Calculated properties

Formula & Space group & Functional & Remark & Result & observed \\
\hline
MoFeCo4Ga2 intermetallic & P4/mmm, #123 & r²SCAN & - & calculated density 9.09 g/cm³; ΔE vs. competing phases 21 meV per atom; cohesive energy of the solid 4.53 eV per atom; DOS at E_F 0.31 per eV per atom & - \\
O13Pb3Si3Th2 & P63, #173 & r²SCAN & - & total magnetic moment per atom 0.0 Bohr magnetons per atom & - \\
Li9Zn9Pb2 & I-4 & r²SCAN & - & total magnetic moment per atom 0.0 Bohr magnetons per atom & - \\
Tl2HfF6 & Amm2 & HSE & - & total magnetic moment per atom 0.0 Bohr magnetons per atom & - \\
MnSnF6 & Fm-3m & r²SCAN & - & maximum magnetic moment on an individual atom 4.22 μB; saturation magnetic polarisation J_s 0.00 T; E(lowest non-FM order) − E(FM) -13 meV per magnetic atom & - \\
CaSn2Cl6 & Amm2 & r²SCAN+rVV10 & - & calculated density 3.62 g/cm³; ΔE vs. competing phases 13 meV per atom; cohesive energy of the solid 3.63 eV per atom & - \\
tetragonal spinel FeMn2O4 & - & r²SCAN+U & - & total magnetic moment per atom 0.6 Bohr magnetons per atom & FeMn2O4 (spinel): saturation moment per atom = 0.221 μB \\
strontium molybdenum oxide SrMoO3 & P21/m, #11 & r²SCAN+U+rVV10 & - & total magnetic moment per atom 0.0 Bohr magnetons per atom & - \\
sodium copper oxide NaCu3O4 & Pm-3n, #223 & r²SCAN & the magnetic order is undecided & maximum magnetic moment on an individual atom 0.27 μB; saturation magnetic polarisation J_s 0.00 T; absolute spin polarisation at the Fermi level 0.0 %; E(lowest non-FM order) − E(FM) -3 meV per magnetic atom & - \\
cubic BP & - & GGA-PBE & - & calculated density 2.95 g/cm³; ΔE vs. competing phases -256 meV per atom; cohesive energy of the solid 5.29 eV per atom & density = 2.97 g/cm³ (sphalerite, theoretical (X-ray) density), cohesive energy = 984 kJ/mol (heats of formation) \\
AsFe3O6 & P1, #1 & r²SCAN & - & calculated density 5.59 g/cm³; ΔE vs. competing phases 150 meV per atom; cohesive energy of the solid 4.82 eV per atom & - \\
calcium molybdenum boride CaMo2B6 & R-3m, #166 & GGA-PBE & - & total magnetic moment per atom 0.0 Bohr magnetons per atom & - \\